Computed values

r2SCAN gives Sc2HfAu4Al2 (space group Amm2) (NM calculation) a shear modulus G of 61 GPa and a Young modulus of 158 GPa. r2SCAN gives ordered W0.75Mo0.25Si2 (space group P4/mmm) a shear modulus G of 204.7 GPa and a Young modulus of 474 GPa. r2SCAN gives VW2CrB6 (space group Amm2) a shear modulus G of 207 GPa and a Young modulus of 504 GPa. r2SCAN gives HfCoB4 (space group Cmmm) a shear modulus G of 181.2 GPa and a Young modulus of 440 GPa.